{"formula": "rhombohedral ordered K0.5Na0.5PbCl3", "sg": "R3", "xc": "r2SCAN+rVV10", "electron mass m* in the basal (ab) plane [mₑ]": 1.1, "electron effective mass along [001] [mₑ]": 1.1}
{"formula": "Pt5InSb", "sg": "P4/mmm", "xc": "DFT (r2SCAN)", "450 nm reflectance [%]": 63, "550 nm reflectance [%]": 68, "633 nm reflectance [%]": 66, "650 nm reflectance [%]": 66}
{"formula": "hexagonal ZrIrSn", "sg": "P-62m", "xc": "DFT (r2SCAN)", "ħω_p [eV]": 2.82, "root mean square (RMS) electron velocity on the Fermi surface [×10⁵ m/s]": 6.41, "ρ0 × λ [×10⁻¹⁶ Ω m²]": 39.9, "plasma frequency along the direction where it is lowest [eV]": 0.81, "Drude plasma energy (maximum over directions) [eV]": 4.75, "ρ0λ along the best axis [×10⁻¹⁶ Ω m²]": 14.3}
{"formula": "RbGaAs", "sg": "C2/m", "xc": "r2SCAN+rVV10 shifted to the HSE06 gap", "refractive index at 589 nm at 4° to the c axis": 3.04, "index of refraction at 589 nm approximately perpendicular to the bc-plane": 3.61, "nb(589 nm)": 3.79}
{"formula": "orthorhombic Ba6Ag3O", "sg": "Cmc21", "xc": "DFT (r2SCAN)", "principal EFG component Vzz at the O site [×10²¹ V/m²]": 0.30, "EFG asymmetry parameter η at the O site": 0.40, "magnitude of CQ(O) [MHz]": 0.184, "highest O NQR frequency [MHz]": 0.054}
{"formula": "tetragonal SrNiPdAs2", "sg": "P4/nmm", "xc": "DFT (r2SCAN)", "spectral width of the indefinite-permittivity range [eV]": 0.00, "mean interband ε″ (800–2500 nm)": 33}
{"formula": "monoclinic V2MoCr8", "sg": "C2/m", "xc": "DFT (r2SCAN)", "single-crystal elastic constant C46 [GPa]": 1.3}
{"formula": "hexagonal La3AlTiSe7", "sg": "P63", "xc": "r2SCAN+rVV10", "hole effective density of states (Nv) at room temperature [cm^-3]": 2e+20, "VB1–VB2 splitting in the spin channel of the VBM [eV]": 0.00, "separation of the valence-band edges of the two spin channels [eV]": 1.36}